First-principles data

[rev-vdW-DF2] Al(N(CH3)2)3 adsorbed on Al/Ni-terminated NiAl(110) precovered with 3.0 (EtCp) per nm², slab area 1.64 × 10⁻¹⁴ cm² per cell (remark: it may split as it lands): internal Al-N bond length of the adsorbate = 1.79 Å, internal C-N bond length of the adsorbate = 1.45 Å